Ba2Sr2CuAgSb2 (space group P-4m2, #115); revPBE0 (remark: doubtful: it includes the strain energy of another functional's geometry); energy of mixing ΔE_mix (reference states: BaSrAgSb and BaSrCuSb, both in space group F-43m): 0.630 meV per atom